Calculated properties

Compound  System  Method  Remark  Minimum energy thermochemically required for the reaction at 0 K [eV]
gas-phase dissociative electron attachment e⁻ + Te(NH2)(NEt2) → Te(NH2)⁻ + NEt2  -  B2GP-PLYP-D3(BJ)//ωB97X-D3(BJ)  not checked against measurements  0.33
gas-phase dissociative electron attachment e⁻ + Ni(OH)(dmamp) → Ni(dmamp) + OH⁻  dmamp: 1-dimethylamino-2-methyl-2-propoxo  ωB97M-V//ωB97X-D3(BJ)  not checked against measurements  2.44
the gas-phase dissociative electron attachment e⁻ + W(CO)4(NMe3) → W(CO)3(NMe3)⁻ + CO  -  ωB97M-V//ωB97X-D3(BJ)  not checked against measurements  0.95
gas-phase dissociative electron attachment e⁻ + LaH(OiPr)2 → LaH(OiPr) + OiPr⁻  -  ωB97M-V//ωB97X-D3(BJ)  not checked against measurements  3.19
gas-phase dissociative ionization e⁻ + HfF2(NMe2)2 → HfF2(NMe2) + NMe2⁺ (rearranged) + 2 e⁻  -  r²SCAN-D4//ωB97X-D3(BJ)  not checked against measurements  9.77
the gas-phase dissociative ionization e⁻ + Cr(CO)4(NH3) → Cr(CO)3(NH3)⁺ + CO + 2 e⁻  -  PBE0-D3(BJ)//ωB97X-D3(BJ)  not checked against measurements; a ground state's spin is unsure  7.66
gas-phase dissociative electron attachment e⁻ + CoCl2(OMe2) → CoCl2⁻ + Me2O  -  CCSD(T)//ωB97X-D3(BJ)  not checked against measurements  -1.49
gas-phase electron-impact dissociative ionization Mo(C6H6)(CO) + e⁻ → CO⁺ + Mo(C6H6) + 2e⁻  -  CCSD(T)//ωB97X-D3(BJ)  not checked against measurements; some of this molecule's thresholds have a large triples correction  16.02
the gas-phase dissociative electron attachment e⁻ + Sn(nBu)Cl2 → Sn(nBu)Cl + Cl⁻  -  CCSD(T)//ωB97X-D3(BJ)  not checked against measurements  -1.03
the gas-phase dissociative ionization e⁻ + HfCl(NMe2) → HfCl + NMe2⁺ (rearranged) + 2 e⁻  -  PBE0-D3(BJ)//ωB97X-D3(BJ)  not checked against measurements; the spin-orbit correction may lower a closed shell slightly too much  9.89
the gas-phase dissociative electron attachment e⁻ + TeH(hmds) → TeH⁻ + hmds  hmds: bis(trimethylsilyl)amido  r²SCAN-D4//ωB97X-D3(BJ)  not checked against measurements  0.07
dissociation of an isolated WCl5(NH2) molecule into WCl4(NH2) and Cl⁻ upon capture of a free electron  -  CCSD(T)//ωB97X-D3(BJ)  not checked against measurements; some of this molecule's thresholds have a large triples correction  -1.59
the gas-phase dissociative electron attachment e⁻ + La(NMe2)2(OH) → La(NMe2)(OH) + NMe2⁻  -  CCSD(T)//ωB97X-D3(BJ)  not checked against measurements  2.86
gas-phase dissociative ionization e⁻ + Sc(NHMe)3 → Sc(NHMe)2 + NHMe⁺ (rearranged) + 2 e⁻  -  PBE0-D3(BJ)//ωB97X-D3(BJ)  not checked against measurements  9.94
electron-induced heterolytic dissociation Fe(CO)2(NO) → Fe(CO)(NO)⁻ + CO⁺ in the gas phase  -  CCSD(T)//ωB97X-D3(BJ)  not checked against measurements; some of this molecule's thresholds have a large triples correction  14.05
electron-impact fragmentation of V(NCO)4 gas into the positive ion V(NCO)3⁺ and the negative ion NCO⁻  -  B2GP-PLYP-D3(BJ)//ωB97X-D3(BJ)  not checked against measurements  8.17
gas-phase dissociative ionization e⁻ + AsMe2(OSiMe3) → AsMe(OSiMe3) + CH3⁺ + 2 e⁻  -  r²SCAN-D4//ωB97X-D3(BJ)  not checked against measurements  12.64
gas-phase dissociative ionization e⁻ + Pt(MeCp)Me2(NH2) → Pt(MeCp)Me(NH2) + CH3⁺ + 2 e⁻  -  B2GP-PLYP-D3(BJ)//ωB97X-D3(BJ)  not checked against measurements  11.71
gas-phase dissociative electron attachment e⁻ + ScCl2(OSiMe3) → ScCl2 + OSiMe3⁻  -  CCSD(T)//ωB97X-D3(BJ)  not checked against measurements  3.26
gas-phase ion-pair formation e⁻ + SiCl2(OtBu) → SiCl(OtBu)⁺ + Cl⁻ + e⁻  -  CCSD(T)//ωB97X-D3(BJ)  not checked against measurements  7.92
gas-phase dissociative ionization e⁻ + Zr(NMe2)3(SMe) → Zr(NMe2)3⁺ + SMe + 2 e⁻  -  ωB97M-V//ωB97X-D3(BJ)  not checked against measurements  9.02
gas-phase dissociative ionization e⁻ + BMe3(NHMe2) → BMe3 + HNMe2⁺ + 2 e⁻  -  PBE0-D3(BJ)//ωB97X-D3(BJ)  not checked against measurements  8.78
the gas-phase dissociative ionization e⁻ + SeH(NEt2) → Se(NEt2) + H⁺ + 2 e⁻  -  r²SCAN-D4//ωB97X-D3(BJ)  not checked against measurements  16.20
gas-phase dissociative electron attachment e⁻ + Te(NHMe)(NEtMe) → Te(NHMe) + NEtMe⁻  -  PBE0-D3(BJ)//ωB97X-D3(BJ)  not checked against measurements  1.19